C10H6BrNO2 (P-1, triclinic) / r²SCAN+rVV10 / density of states effective mass for electrons 5.5 mₑ / conduction-band effective DOS at 300 K 3.2e+20 cm^-3 / energy difference between the first and second conduction bands 0.14 eV / hole mass 4.3 mₑ / hole DOS mass m_dh 4.9 mₑ / effective DOS N_v (T = 300 K) 2.7e+20 cm^-3
RbAg(NO3)2 (P2_1/c, monoclinic) / r²SCAN / density of states effective mass for electrons 2.5 mₑ / conduction-band effective DOS at 300 K 1e+20 cm^-3 / energy difference between the first and second conduction bands 0.00 eV / hole mass 11 mₑ / hole DOS mass m_dh 11 mₑ / effective DOS N_v (T = 300 K) 8.9e+20 cm^-3
BaFeTeO6 (P312, trigonal) / r²SCAN+U / density of states effective mass for electrons 1.6 mₑ / conduction-band effective DOS at 300 K 5.1e+19 cm^-3 / ΔE to next CB (same spin) 3.85 eV / spin splitting between the conduction band edges 1.29 eV / hole mass 5.1 mₑ / hole DOS mass m_dh 3.6 mₑ
BiCrNbO6 (Cmm2, orthorhombic) / r²SCAN+U / density of states effective mass for electrons 0.63 mₑ / conduction-band effective DOS at 300 K 1.2e+19 cm^-3 / ΔE to next CB (same spin) 1.79 eV / spin splitting between the conduction band edges 0.04 eV / hole mass 1.5 mₑ / hole DOS mass m_dh 2.1 mₑ
Zr2(AsO4)2(SO4) (Cc) / r²SCAN / density of states effective mass for electrons 10 mₑ / conduction-band effective DOS at 300 K 8.4e+20 cm^-3 / energy difference between the first and second conduction bands 0.00 eV / hole mass 6.7 mₑ / hole DOS mass m_dh 6.8 mₑ / effective DOS N_v (T = 300 K) 4.4e+20 cm^-3
spinel magnesium gallate (Fd-3m, cubic) / r²SCAN / density of states effective mass for electrons 0.31 mₑ / conduction-band effective DOS at 300 K 4.3e+18 cm^-3 / energy difference between the first and second conduction bands 2.79 eV / hole mass 3.1 mₑ / hole DOS mass m_dh 8.4 mₑ / effective DOS N_v (T = 300 K) 6.1e+20 cm^-3
Rb2FeCrSe4 (Fddd, orthorhombic) / r²SCAN+rVV10 / density of states effective mass for electrons 2.8 mₑ / conduction-band effective DOS at 300 K 1.2e+20 cm^-3 / ΔE to next CB (same spin) 0.08 eV / hole mass 4.6 mₑ / hole DOS mass m_dh 8.3 mₑ / effective DOS N_v (T = 300 K) 6e+20 cm^-3
Cs6Ag2Br3Cl (C2/m) / r²SCAN+rVV10 / density of states effective mass for electrons 0.64 mₑ / conduction-band effective DOS at 300 K 1.3e+19 cm^-3 / energy difference between the first and second conduction bands 0.12 eV / hole mass 4.3 mₑ / hole DOS mass m_dh 9.3 mₑ / effective DOS N_v (T = 300 K) 7.1e+20 cm^-3
YAlH6 (R-3m) / r²SCAN / density of states effective mass for electrons 0.41 mₑ / conduction-band effective DOS at 300 K 6.6e+18 cm^-3 / energy difference between the first and second conduction bands 1.38 eV / hole mass 0.56 mₑ / hole DOS mass m_dh 2.9 mₑ / effective DOS N_v (T = 300 K) 1.2e+20 cm^-3
12R-lead diiodide / r²SCAN+rVV10 / density of states effective mass for electrons 0.49 mₑ / conduction-band effective DOS at 300 K 8.7e+18 cm^-3 / energy difference between the first and second conduction bands 0.03 eV / hole mass 1.1 mₑ / hole DOS mass m_dh 1.1 mₑ / effective DOS N_v (T = 300 K) 2.9e+19 cm^-3
Na2NpO3 (C2/m, monoclinic) / r²SCAN / density of states effective mass for electrons 16 mₑ / conduction-band effective DOS at 300 K 1.6e+21 cm^-3 / ΔE to next CB (same spin) 0.00 eV / hole mass 47 mₑ / hole DOS mass m_dh 26 mₑ / effective DOS N_v (T = 300 K) 3.4e+21 cm^-3
RbPbSbO4 (P2_1/m, monoclinic) / r²SCAN / density of states effective mass for electrons 0.98 mₑ / conduction-band effective DOS at 300 K 2.4e+19 cm^-3 / energy difference between the first and second conduction bands 0.77 eV / hole mass 11 mₑ / hole DOS mass m_dh 20 mₑ / effective DOS N_v (T = 300 K) 2.3e+21 cm^-3
Fr2NaCmI6 (Fm-3m, cubic) / r²SCAN+rVV10 / density of states effective mass for electrons 16 mₑ / conduction-band effective DOS at 300 K 1.6e+21 cm^-3 / ΔE to next CB (same spin) 0.09 eV / spin splitting between the conduction band edges 0.73 eV / hole mass 1.5 mₑ / hole DOS mass m_dh 5.6 mₑ
C28H24O4S4 (P-1, triclinic) / r²SCAN+rVV10 / density of states effective mass for electrons 6.7 mₑ / conduction-band effective DOS at 300 K 4.4e+20 cm^-3 / energy difference between the first and second conduction bands 0.04 eV / hole mass 4.8 mₑ / hole DOS mass m_dh 6.2 mₑ / effective DOS N_v (T = 300 K) 3.9e+20 cm^-3
(H3S)(BF4) (P-1, triclinic) / r²SCAN+rVV10 / density of states effective mass for electrons 3.4 mₑ / conduction-band effective DOS at 300 K 1.6e+20 cm^-3 / energy difference between the first and second conduction bands 0.24 eV / hole mass 5.0 mₑ / hole DOS mass m_dh 6.6 mₑ / effective DOS N_v (T = 300 K) 4.3e+20 cm^-3
Li2PaS3 (C2/m, monoclinic) / r²SCAN / density of states effective mass for electrons 5.1 mₑ / conduction-band effective DOS at 300 K 2.9e+20 cm^-3 / ΔE to next CB (same spin) 0.02 eV / hole DOS mass m_dh 28 mₑ / effective DOS N_v (T = 300 K) 3.7e+21 cm^-3 / VB1–VB2 splitting in the spin channel of the VBM 2.22 eV
Li3AtCl2 (Imm2, orthorhombic) / r²SCAN / density of states effective mass for electrons 0.41 mₑ / conduction-band effective DOS at 300 K 6.5e+18 cm^-3 / energy difference between the first and second conduction bands 1.49 eV / hole mass 0.90 mₑ / hole DOS mass m_dh 3.9 mₑ / effective DOS N_v (T = 300 K) 2e+20 cm^-3
BiCu2VO6 (P-1, triclinic) / r²SCAN / density of states effective mass for electrons 5.0 mₑ / conduction-band effective DOS at 300 K 2.8e+20 cm^-3 / ΔE to next CB (same spin) 0.00 eV / spin splitting between the conduction band edges 0.00 eV / hole mass 4.0 mₑ / hole DOS mass m_dh 3.2 mₑ
Ba2PdH4 (Pnma, orthorhombic) / r²SCAN / density of states effective mass for electrons 2.0 mₑ / conduction-band effective DOS at 300 K 7.2e+19 cm^-3 / energy difference between the first and second conduction bands 0.00 eV / hole mass 1.6 mₑ / hole DOS mass m_dh 3.7 mₑ / effective DOS N_v (T = 300 K) 1.8e+20 cm^-3
CsRbZrO3 (C2/c, monoclinic) / r²SCAN / density of states effective mass for electrons 0.46 mₑ / conduction-band effective DOS at 300 K 7.9e+18 cm^-3 / energy difference between the first and second conduction bands 1.04 eV / hole mass 3.4 mₑ / hole DOS mass m_dh 4.9 mₑ / effective DOS N_v (T = 300 K) 2.7e+20 cm^-3
Rb3MnH8 (P6_3mc, hexagonal) / r²SCAN / density of states effective mass for electrons 15 mₑ / conduction-band effective DOS at 300 K 1.4e+21 cm^-3 / ΔE to next CB (same spin) 0.00 eV / spin splitting between the conduction band edges 0.69 eV / hole mass 4.2 mₑ / hole DOS mass m_dh 9.6 mₑ
Rb3YU2Te6 (C2/m) / r²SCAN+rVV10 / density of states effective mass for electrons 0.76 mₑ / conduction-band effective DOS at 300 K 1.7e+19 cm^-3 / ΔE to next CB (same spin) 0.22 eV / spin splitting between the conduction band edges 0.29 eV / hole mass 7.5 mₑ / hole DOS mass m_dh 9.0 mₑ
LiNbO3-type manganese metastannate / r²SCAN+U / density of states effective mass for electrons 0.28 mₑ / conduction-band effective DOS at 300 K 3.6e+18 cm^-3 / ΔE to next CB (same spin) 3.48 eV / hole mass 4.1 mₑ / hole DOS mass m_dh 5.2 mₑ / effective DOS N_v (T = 300 K) 3e+20 cm^-3
KCeP4O12 (P21/c) / r²SCAN+U / density of states effective mass for electrons 27 mₑ / conduction-band effective DOS at 300 K 3.5e+21 cm^-3 / ΔE to next CB (same spin) 0.00 eV / spin splitting between the conduction band edges 0.89 eV / hole DOS mass m_dh 24 mₑ / effective DOS N_v (T = 300 K) 2.9e+21 cm^-3
PbZnIn2O6 (R3, rhombohedral) / r²SCAN / density of states effective mass for electrons 0.17 mₑ / conduction-band effective DOS at 300 K 1.7e+18 cm^-3 / energy difference between the first and second conduction bands 4.01 eV / hole mass 4.0 mₑ / hole DOS mass m_dh 10 mₑ / effective DOS N_v (T = 300 K) 8.4e+20 cm^-3
Ti2CoIrSb2 (Pm) / r²SCAN / density of states effective mass for electrons 3.1 mₑ / conduction-band effective DOS at 300 K 1.4e+20 cm^-3 / energy difference between the first and second conduction bands 0.10 eV / hole mass 1.5 mₑ / hole DOS mass m_dh 2.2 mₑ / effective DOS N_v (T = 300 K) 8.4e+19 cm^-3
gadolinium zirconate pyrochlore / r²SCAN / density of states effective mass for electrons 0.79 mₑ / conduction-band effective DOS at 300 K 1.8e+19 cm^-3 / ΔE to next CB (same spin) 0.83 eV / hole mass 1.6 mₑ / hole DOS mass m_dh 1.8 mₑ / effective DOS N_v (T = 300 K) 6.3e+19 cm^-3
Rb2CdZnP2 (P-6m2, hexagonal) / r²SCAN+rVV10 / density of states effective mass for electrons 0.14 mₑ / conduction-band effective DOS at 300 K 1.3e+18 cm^-3 / energy difference between the first and second conduction bands 0.76 eV / hole mass 0.42 mₑ / hole DOS mass m_dh 1.6 mₑ / effective DOS N_v (T = 300 K) 4.9e+19 cm^-3
orthorhombic potassium magnesium chloride / r²SCAN / density of states effective mass for electrons 0.44 mₑ / conduction-band effective DOS at 300 K 7.3e+18 cm^-3 / energy difference between the first and second conduction bands 1.25 eV / hole mass 2.7 mₑ / hole DOS mass m_dh 7.0 mₑ / effective DOS N_v (T = 300 K) 4.6e+20 cm^-3
AgB2PO6 (C2/c) / r²SCAN+rVV10 / density of states effective mass for electrons 0.93 mₑ / conduction-band effective DOS at 300 K 2.2e+19 cm^-3 / energy difference between the first and second conduction bands 3.49 eV / hole mass 5.4 mₑ / hole DOS mass m_dh 5.7 mₑ / effective DOS N_v (T = 300 K) 3.4e+20 cm^-3
spinel CdSc2Se4 / r²SCAN+rVV10 / density of states effective mass for electrons 0.24 mₑ / conduction-band effective DOS at 300 K 3e+18 cm^-3 / energy difference between the first and second conduction bands 0.73 eV / hole mass 0.71 mₑ / hole DOS mass m_dh 1.8 mₑ / effective DOS N_v (T = 300 K) 6e+19 cm^-3
Rb2U(PO4)2 (P-3) / r²SCAN+U / density of states effective mass for electrons 10 mₑ / conduction-band effective DOS at 300 K 8.1e+20 cm^-3 / ΔE to next CB (same spin) 0.04 eV / spin splitting between the conduction band edges 0.77 eV / hole mass 29 mₑ / hole DOS mass m_dh 13 mₑ